[r2SCAN + SOC] orthorhombic BiMg2O6As (Cmcm): spin splitting ΔEVB = 0.00 meV, linear-in-k valence-band spin-splitting parameter = 0.00 eV Å, conduction band spin-splitting energy = 0.00 meV, conduction-band spin-splitting constant α = 0.00 eV Å
[r2SCAN+rVV10] orthorhombic PdCs2I2Cl2 (Pmm2): electron effective mass along b = 0.57 m_e, electron effective mass along c = 0.77 m_e, electron effective mass along the a axis = 12 m_e